Computed values

crystal; space group; method; result
ordered Hg0.5Cd0.5S0.25Te0.75; Pmmm, orthorhombic; PBEsol; atomic volume 25.3 A^3/atom
Ni5Au; P4/mmm, tetragonal; vdW-DF-cx; "near-Fermi-level density of states (DOS, window half-width ≈ 0.2 eV) 1.617 states/eV per atom; spin polarisation in the vicinity of the Fermi level -74.53 %; highest spin magnetic moment among all atomic sites 0.616 μ_B"
Fe6GaGe2; P-62m; HSE06; net magnetic moment μ 1.90 μ_B/atom
Fe9Ge; C2/m, monoclinic; r2SCAN; net magnetic moment μ 2.24 μ_B/atom